* Zn₂WO₄ (C2/c), (010) slab, top layer 2 O, then 2 Zn, from the bulk band edges: HSE06 hybrid DFT electron affinity χ 4.03 eV
* CuCo₃(PO₄)₄ (Pm), (10-1) slab, top layer 2 O, then O and Co, from the bulk band edges: r2SCAN meta-GGA electron affinity χ 7.99 eV
* fresnoite-type K₂V₃O₈, (100) slab, top layer O, then K, from the bulk band edges: r2SCAN+U electron affinity χ 3.57 eV
* Cs4Re6(CN)4S9 (P-1), (100) surface, ending in 2 N over 2 Cs, from the bulk band edges: HSE06 hybrid DFT electron affinity χ 2.59 eV
* olivine-type Ca₂SiSe₄, (110) slab, top layer Se, then Se, from the bulk band edges: HSE06 hybrid DFT electron affinity χ 3.44 eV
* Y₃Mn₂Sb₃O₁₄ (R-3m), (10-14) slab, top layer half a plane of O, then 2 O and YMn₂Sb, from the bulk band edges: r2SCAN+U electron affinity χ 3.32 eV
* MgTi2(PO4)3 (R-3c), (10-14) surface, ending in O over TiO, from the bulk band edges: HSE06 hybrid DFT electron affinity χ 4.65 eV
* CsUO₂(SeO₃)Cl (P2₁/c), (010) slab, top layer Cl, then O, O, USe, 2 O and O, from the bulk band edges: HSE06 hybrid DFT electron affinity χ 5.50 eV
* Cu₂MgSiS₄ (I-42m), (105) slab, top layer Cu, then S and Mg, from the bulk band edges: HSE06 hybrid DFT electron affinity χ 2.93 eV
* Cu₃PSe₂S₂ (Pmn2₁), (100) slab, top layer S, then 2 Cu, from the bulk band edges: r2SCAN meta-GGA electron affinity χ 4.99 eV
* diindium trisulfide (Cc), (010) slab, top layer InS₂, then InS, from the bulk band edges: r2SCAN+rVV10 electron affinity χ 4.50 eV
* Y₃WO₇ (C222₁), (110) slab, top layer half a plane of O, then 2 O and Y, from the bulk band edges: r2SCAN+U electron affinity χ 3.29 eV